{"compound": "LiDyOF2", "space_group": "Cmcm", "system": "Mg on Li's site", "method": "the study of a defect in HSE06 (with r²SCAN's lattice and size correction)", "remark": "4f levels left out", "dopant donor ionisation energy from the conduction-band edge calculated with HSE06 [eV]": 1.30, "HSE06 defect acceptor level above the VBM [eV]": 5.58, "deepest defect transition level measured from the nearer of the VBM and CBM (HSE06) [eV]": 1.30}
{"compound": "Mg3Zn16AlO(OH)20F19", "space_group": "P1", "method": "r²SCAN", "shear modulus [GPa]": 46, "Young's modulus E [GPa]": 121}
{"compound": "Ca8(HTe)(OH)15", "space_group": "Cm", "method": "r²SCAN+rVV10", "heat of formation [eV atom⁻¹]": -1.93}
{"compound": "Ca2Ta2C3", "space_group": "C2/m", "system": "(001) facet", "method": "r²SCAN", "surface formation energy [J/m^2]": 0.93}